Simulation summary

According to LAK on r2SCAN geometries, an In atom (bonded to 5 O at 2.03 to 2.20 Å) (the lower in coupling of 2 such) in melt-quenched amorphous InGaZnO4 (quench rate 270 K/ps) (pristine structure from quench run 3) (remark: such values missed their lab check, which had only other elements; a learned potential made the glass) has a quadrupole coupling C_Q of ¹¹⁵In of -212 MHz.